Computed values

compound; symmetry; functional; result; lab value
NiPd2O5; Cc, #9; r2SCAN+U; "mass density 6.88 g/cm3; E_hull (compound itself excluded from the hull) 59 meV per atom; total density of states (TDOS) at EF 0.09 per eV per atom"; -
Ba3Os2C4; Cmmm; DFT (r2SCAN); "mass density 6.49 g/cm3; atomisation energy per atom 5.67 eV/atom; total density of states (TDOS) at EF 0.714 per eV per atom"; -
GaHfF7; P21, #4; r2SCAN+rVV10; "mass density 5.87 g/cm3; E_hull (compound itself excluded from the hull) 22 meV per atom; atomisation energy per atom 5.34 eV/atom"; -
FeCo2; Immm, #71; revTPSS; "mass density 8.95 g/cm3; total density of states (TDOS) at EF 0.83 per eV per atom"; -
PtTiF7; C2/c, #15; r2SCAN+rVV10; "mass density 5.14 g/cm3; E_hull (compound itself excluded from the hull) 42 meV per atom; atomisation energy per atom 4.51 eV/atom"; -
TiW4Mn5; Cmmm, #65; DFT (r2SCAN); "mass density 11.36 g/cm3; E_hull (compound itself excluded from the hull) 92 meV per atom; atomisation energy per atom 5.22 eV/atom; total density of states (TDOS) at EF 0.68 per eV per atom"; -
CaZnHf2N4; P3m1, #156; DFT (r2SCAN); "mass density 8.59 g/cm3; E_hull (compound itself excluded from the hull) 11 meV per atom; atomisation energy per atom 5.91 eV/atom; total density of states (TDOS) at EF 0.04 per eV per atom"; -
MnAuF3; P1, #1; r2SCAN+U; "mass density 7.48 g/cm3; E_hull (compound itself excluded from the hull) 40 meV per atom; total density of states (TDOS) at EF 0.09 per eV per atom"; -
Ti4Mn5NiSi2; Amm2; DFT (r2SCAN); "mass density 5.94 g/cm3; E_hull (compound itself excluded from the hull) 5 meV per atom; atomisation energy per atom 4.51 eV/atom; total density of states (TDOS) at EF 0.38 per eV per atom"; -
TaRu; P2/m, #10; DFT (r2SCAN); "mass density 14.88 g/cm3; E_hull (compound itself excluded from the hull) 6 meV per atom; atomisation energy per atom 7.55 eV/atom; total density of states (TDOS) at EF 0.51 per eV per atom"; TaRu (L1_0, P4/mmm): density = 14.83 g/cm³
Cr7N; C2/m, #12; DFT (r2SCAN); "mass density 6.46 g/cm3; E_hull (compound itself excluded from the hull) 112 meV per atom; atomisation energy per atom 3.75 eV/atom; total density of states (TDOS) at EF 0.45 per eV per atom"; -
thiospinel zinc thiochromite; -; DFT (r2SCAN); "mass density 3.95 g/cm3; E_hull (compound itself excluded from the hull) -46 meV per atom; atomisation energy per atom 3.97 eV/atom"; density = 4.045 g/cm³ (kalininite, spinel, natural mineral with minor Cu, V and Sb, calculated from X-ray cell)